Calculated properties

Calculations on a neutral H interstitial in Zr2As3Se [P4mm] (24-atom cell) with PBEsol yield a D(E) averaged from about 0.4 eV below to about 0.4 eV above E$_{F}$ of 0.251 states/eV per atom. With revTPSS, we obtain for ordered Si$_{0.5}$Ge$_{2.5}$N$_{4}$ [I-4, #82] a calculated energy gap of 2.36 eV. Calculations on ScGa$_{3}$O$_{6}$ [R3, #146] with SevenNet-0 (machine-learned potential) yield a V/N of 10.5 Å3/atom. With MS2, we obtain for a hafnium-on-niobium substitution in NbWSi$_{4}$ [C2/m, #12] (biaxial ε$_{∥}$ = -3% on (001) ≡ {101}_tet, 16.7% Hf) a D(E) averaged from about 0.4 eV below to about 0.4 eV above E$_{F}$ of 0.245 states/eV per atom. With revPBE, we obtain for Hf$_{4}$AuCu [C2/m, #12] a D(E) averaged from about 0.2 eV below to about 0.2 eV above E$_{F}$ of 0.476 states/eV per atom. Calculations on a 2D sheet of BiTeI [P3m1, #156] (2 layers thick) with HSE06@PBE (remark: doubtful) yield an ionization potential (IP) of 5.46 eV. With PBE, we obtain for an arsenic-on-phosphorus substitution in CsMn$_{2}$P$_{2}$ [I4/mmm, #139] (1/10 substitution) an a of 3.824 angstrom, a lattice parameter c of 14.87 angstrom, a ⟨d⟩ from the doped site to its 4 NNs of 2.393 angstrom and a per-atom volume change ΔV/V$_{0}$ of 0.870 %. With HSE06, we obtain for a (100) slab of PbGeSSe [Pmn2$_{1}$, #31] (4.1 Å slab) an ionization potential (IP) of 5.12 eV.